formula; space group; system; method; remark; mean electron mass [m_e]
InGa3Se4; Cm; sheet, 2 layers; PBE+D3(BJ); -; 0.14
monoclinic ordered In0.6Al0.4P; Cm; -; TPSS; doubtful; 0.37
GaScIn2O6; R3; -; GGA-PBEsol; -; 0.28
monoclinic ordered Cu2ZnHf0.5Ti0.5Se4; C2; -; GGA-PBEsol; -; 0.74
monoclinic Hf2S4Se2Zr; C2/m; -; PBE+D3(BJ); doubtful; 0.52
Ba2TeS; P4/mmm; -; optB88-vdW; -; 0.33
monoclinic ordered Mg0.5Cd0.5Cl2; C2/m; -; PBEsol+D3(BJ); -; 0.43
In2Ga3PAs4; R3m; -; r²SCAN+D3(BJ); -; 0.04
MgZnBr4; P2/m; sheet, 1 layer; PBE+D4; doubtful; 0.51
W2MoTe2S2Se2; -; sheet; GGA-PBEsol; doubtful; 0.51
tetragonal O4Sn3Zn; I4mm; -; DFT-LDA; -; 0.34
orthorhombic Bi2Li9Sb; Immm; -; vdW-DF2; doubtful; 0.35